With HSE06 hybrid DFT, we obtain for ordered Mg1.5Zn1.5BN3 [No. 107] (remark: doubtful: it includes the strain energy of another functional's geometry) a mixing enthalpy with respect to P4/mmm Mg3BN3 and P4/mmm Zn3BN3 of -22.25 meV atom⁻¹.